Calculated properties

formula & system & theory & remark & energy change on adsorption of the intact molecule (negative if bound) [eV] \\
\hline
non-crystalline SiO2 with 4.1 surface OH groups per square nanometer & MoCl5 adsorbed on a full inhibitor layer of dichlorodimethylsilane (bound by SiMe2Cl2 + H* → SiC2H6Cl* + HCl; 2.8 per nm²), less one molecule per cell,, 1.45 nm² cell & HSE06-D3(BJ)//r²SCAN+rVV10 & not checked against measurements; one patch of a glass that a learned potential made; the slab has a lower form & -0.85 \\
amorphous Si3N4, surface groups: 4.3 NH2/nm² + 4.3 NH/nm² & tricarbonyl(trimethylenemethane)ruthenium adsorbed on a full inhibitor layer of 1,2,4-triazole (bound by triazole + NH2* → C2H2N3* + NH3; 3.4 per nm²), less one molecule per cell,, 1.16 nm² cell & optB88-vdW//r²SCAN+rVV10 & not checked against measurements; one patch of a glass that a learned potential made; the slab has a lower form & -0.96 \\
bare tungsten(110) & HfCl4 adsorbed on a full inhibitor layer of benzenethiol (bound by PhSH → C6H5* + S* + ½ H2; 2.0 per nm²), less one molecule per cell,, 1.48 nm² cell & rev-vdW-DF2//r²SCAN+rVV10 & not checked against measurements & -2.38 \\